DFT results

SevenNet-l3i5 (machine-learned potential) run on cubic Cd₃La (space group Fm3̄m), at 3 GPa finished: V/N = 24 Å³/atom
r²SCAN run on monoclinic GaB₃N₃P (space group Cm) (remark: doubtful: it includes the strain energy of another functional's geometry) finished: enthalpy of formation = -0.4 eV atom⁻¹
GGA-PBEsol run on tetragonal Cd₂Hg₂O₃Se (space group P4/mmm) finished: density of electronic states g(E) within roughly 0.2 eV on either side of the Fermi level = 0.176 states/eV per atom
GGA-PBEsol run on rhombohedral NbNaO₃ (space group R3m) finished: mass per unit volume = 4.419 g/cm3, lattice parameter a = 5.567 angstrom, lattice parameter c = 6.884 angstrom, ⟨d⟩ from the Na site to its 12 NNs = 2.805 angstrom; vs expt.: NbNaO3 (orthorhombic, Pbcm): density = 4.55 g/cm³